RhIr$_{3}$(0001) surface (P6$_{3}$/mmc, hexagonal), 6.6 Å thick film by HSEsol (remark: doubtful: it includes the strain energy of another functional's geometry) -> surface energy 3.0 J/m²
Ga$_{2}$Au$_{2}$HfLa(11$\bar{2}$0) surface (P$\bar{6}$m2, hexagonal), 8.9 Å thick film by r2SCAN -> surface energy 1.5 J/m²
TiTaGe (I4/mmm), (001) surface, 7.1 Å film by LDA (remark: doubtful: it includes the strain energy of another functional's geometry) -> surface energy 1.6 J/m²
Ir$_{2}$Y$_{3}$Mg(110) surface (P4/mmm, tetragonal), 9.8 Å thick film by HSE06 (remark: doubtful: it includes the strain energy of another functional's geometry) -> surface energy 1.1 J/m²
SrZnOTe (Cmc21), (100) surface, 6.4 Å film by r2SCAN -> surface energy 0.5 J/m²
Cd5SSe2Te2 (Cm), (010) surface, 6.6 Å film by r2SCAN -> surface energy 0.3 J/m²
MgCdTe2 (Cm), (010) surface, 9.2 Å film by r2SCAN -> surface energy 0.3 J/m²
AlIn$_{2}$N$_{2}$P(010) surface (Imm2, orthorhombic), 10.0 Å thick film by PBEsol -> surface energy 0.1 J/m²
Zn$_{2}$PdTi(110) surface (F$\bar{4}$3m, cubic), 6.5 Å thick film by PET-MAD-S 1.6 (machine-learned potential) -> surface energy 1.6 J/m²
HgCu$_{2}$GeSSe$_{3}$(010) surface (Cm, monoclinic), 8.0 Å thick film by HSE12s (remark: doubtful: it includes the strain energy of another functional's geometry) -> surface energy 0.4 J/m²
AlGa$_{2}$BAs$_{4}$(11$\bar{2}$0) surface (R3m, rhombohedral), 9.6 Å thick film by LDA (remark: doubtful: it includes the strain energy of another functional's geometry) -> surface energy 0.7 J/m²
HfAuAl (P-6m2), (11-20) surface, 8.8 Å film by PBEsol -> surface energy 1.9 J/m²
InNiBi (F-43m), (110) surface, 9.0 Å film by LDA -> surface energy 0.8 J/m²
HT-PtTiGe(001) surface (Pnma, orthorhombic), 11.2 Å thick film by PBEsol -> surface energy 2.2 J/m²
Al$_{6}$Cu$_{2}$CoRh(11$\bar{2}$0) surface (P3m1, trigonal), 8.1 Å thick film by PBEsol -> surface energy 1.7 J/m²
TiZr$_{3}$O$_{8}$(010) surface (Cmmm, orthorhombic), 10.2 Å thick film by r2SCAN -> surface energy 1.1 J/m²
Al$_{4}$NiIr$_{2}$Ru(110) surface (P4mm, tetragonal), 6.3 Å thick film by r2SCAN+rVV10 -> surface energy 2.5 J/m²
Ga$_{4}$Nb$_{2}$Ti(101) surface (I4/mmm, tetragonal), 4.2 Å thick film by MACE-MPA-0 (machine-learned potential) -> surface energy 1.2 J/m²
AlAu$_{2}$(010) surface (Cmc2$_{1}$, orthorhombic), 4.4 Å thick film by PBEsol -> surface energy 1.2 J/m²
InKGe$_{2}$O$_{6}$(001) surface (C2/c, monoclinic), 10.9 Å thick film by HSE06 -> surface energy 1.0 J/m²
zircon-type ytterbium orthovanadate(110) surface, 9.9 Å thick film by r2SCAN (remark: doubtful: it includes the strain energy of another functional's geometry) -> surface energy 1.0 J/m²
La6RhCo2 (P-31m), (11-20) surface, 13.9 Å film by HSEsol (remark: doubtful: it includes the strain energy of another functional's geometry) -> surface energy 0.9 J/m²
AlInCu$_{2}$Se$_{4}$(100) surface (I$\bar{4}$2m, tetragonal), 14.2 Å thick film by vdW-DF-cx (remark: doubtful: it includes the strain energy of another functional's geometry) -> surface energy 0.8 J/m²
TaCo4Al5 (P4/mmm), (110) surface, 8.0 Å film by WC (remark: doubtful: it includes the strain energy of another functional's geometry) -> surface energy 2.4 J/m²
Al2BP2As (I-4m2), (100) surface, 7.3 Å film by r2SCAN -> surface energy 0.9 J/m²
Y$_{3}$As$_{2}$Bi(10$\bar{1}$0) surface (P$\bar{3}$m1, trigonal), 14.3 Å thick film by r2SCAN+SOC (remark: doubtful: it includes the strain energy of another functional's geometry) -> surface energy 1.6 J/m²
rutile SnO2 (P42/mnm), (101) surface, 5.3 Å film by LDA (remark: doubtful: it includes the strain energy of another functional's geometry) -> surface energy 1.8 J/m²
Zr$_{2}$HfSc(001) surface (Pnma, orthorhombic), 12.8 Å thick film by PET-OMAD-S (machine-learned potential) -> surface energy 1.8 J/m²
VAg$_{2}$KO$_{4}$(100) surface (I$\bar{4}$2m, tetragonal), 8.7 Å thick film by HSE06 -> surface energy 0.3 J/m²
Hf$_{2}$ScCaN$_{4}$(110) surface (Imma, orthorhombic), 6.9 Å thick film by r2SCAN+D3(BJ)-ATM -> surface energy 1.6 J/m²
CaZnO2 (P3121), (10-10) surface, 15.7 Å film by HSE06 -> surface energy 1.0 J/m²
AlAgZr(110) surface (I4mm, tetragonal), 10.7 Å thick film by PET-OMAD-S (machine-learned potential) -> surface energy 1.5 J/m²